Computed values

Calculations on Be replacing Hf in monoclinic HfO2 (P21/c) (N↑ − N↓ equivalent to 0 μB at q = 0 and 1 μB at q = -1, higher-lying local minimum at q = -1) with HISS (remark: it has rearranged away from the named sites; the same atoms are lower as another defect; a lower electronic state was found; one charge is never the lowest (negative U); the carrier changes its orbital on the way; one vibration describes it poorly; such barriers missed their lab check, and real ones can be far lower) yield a Marcus electron-capture barrier, q = 0 of 0.00 eV.
Calculations on a substitutional Ge dopant next to a vacancy in Si (total spin moment of 1 μB in the +1 charge state and 0 μB in the 0 charge state) with r²SCAN (remark: the spin is unsure; a lower electronic state was found; from an extrapolated curve; such barriers missed their lab check, and real ones can be far lower) yield a Marcus-theory energy barrier to hole capture, initial charge 0 of 0.03 eV.
With DD-r2SCAN, we obtain for an Ir interstitial defect in β-Si3N4 (total spin moment of 1 μB in the +2 charge state and 2 μB in the +1 charge state) (remark: the carrier changes its orbital on the way; such barriers missed their lab check, and real ones can be far lower) a Marcus-theory energy barrier to hole capture, initial charge +1 of 0.11 eV.
Calculations on Ag replacing Si in 4H-SiC (P63mc) (at the h site of Si, total magnetic moment 2 μ_B for q = -1 and 1 μ_B for q = -2) with r²SCAN (remark: the spin is unsure; such barriers missed their lab check, and real ones can be far lower) yield a Marcus electron-capture barrier, q = -1 of 0.45 eV and a Marcus-theory energy barrier to hole capture, initial charge -2 of 2.22 eV.
With HSE06, we obtain for a H interstitial defect next to an O interstitial in low quartz (SiO2) (N↑ − N↓ equivalent to 1 μB at q = 0 and 0 μB at q = -1, higher-lying local minimum at q = 0) (remark: one vibration describes it poorly; such barriers missed their lab check, and real ones can be far lower) a Marcus electron-capture barrier, q = 0 of 1.29 eV.